TaRh6Pt5 (Cmmm), neutral Pt vacancy (site 2 of 3), 36-atom cell, from the pure elements | r2SCAN+SOC (remark: doubtful: it includes the strain energy of another functional's geometry) | formation energy 2.2 eV
Co₂NbRh (P4/mmm, no. 123), neutral Nb_Rh, 32-atom cell, from the pure elements | optB86b-vdW (remark: doubtful: it includes the strain energy of another functional's geometry) | formation energy 1.4 eV
MgCd2Te3 (Cm), neutral Cd vacancy (site 1 of 4), 36-atom cell, from the pure elements | PBEsol (remark: doubtful) | formation energy 2.7 eV
Ge₂NiSr₂ (C2/m, no. 12), neutral Vac_Sr (8-fold site), 30-atom cell, from the pure elements | PBEsol | formation energy 2.4 eV
CuPdSn₂ (P3̄m1, no. 164), neutral Sn_Pd, 36-atom cell, from the pure elements | HSE06 (remark: doubtful: it includes the strain energy of another functional's geometry) | formation energy 2.2 eV
In₃Mg₅Sr₂ (P4̄m2, no. 115), neutral In_Mg (site 4 of 4), 30-atom cell, from the pure elements | r2SCAN | formation energy -0.9 eV
CuNbPd₆ (P4/mmm, no. 123), neutral Cu_Pd (next to 4 Cu and 8 Pd), 32-atom cell, from the pure elements | HSE06 (remark: doubtful: it includes the strain energy of another functional's geometry) | formation energy -0.1 eV
Au₄InZn₃ (P4/mmm, no. 123), neutral Vac_Zn (site 2 of 3), 32-atom cell, from the pure elements | PBEsol | formation energy 0.5 eV
AuGa2Se4 (P-42m), neutral Ga interstitial, 28-atom cell, from the pure elements | PET-MAD-S 1.6 (machine-learned potential) | formation energy -1.9 eV
Al₃Nb₂Ni (P6₃/mmc, no. 194), neutral Al_Ni, 36-atom cell, from the pure elements | r2SCAN+rVV10 (remark: doubtful: it includes the strain energy of another functional's geometry) | formation energy 0.8 eV
ScAlN2 (P2/m), neutral Al vacancy (site 1 of 2), 48-atom cell, from the pure elements | r2SCAN | formation energy 7.8 eV
Ba₈H₂OSb₄ (I4/mmm, no. 139), neutral Vac_Ba (next to 4 H), 30-atom cell, from the pure elements | PBEsol | formation energy 3.5 eV